## MgInVS4 (Imma)
r²SCAN results
occupied S 3p band centre relative to the VBM: -2.68 eV